formula & system & theory & remark & energy barrier from the adsorbed reactants to the transition state [eV] \\
\hline
α-quartz SiO₂(101̄0) with 7.6 × 10¹⁴ vicinal silanols cm⁻² & etch step (*O)3SiF + HF(g) + NH3(g) → (*O)2SiF2 + *OH + NH3(g) (HF breaking the Si-O back bond, with NH3 as the proton's relay), simulation box with 1.31 nm² in-plane area & rev-vdW-DF2//r²SCAN+rVV10 & r2SCAN+rVV10 missed its lab check on barriers; a higher saddle may lie on the way; a proton is already shared or passed in the adsorbed state; the reference surface relaxed to a lower form & 1.89 \\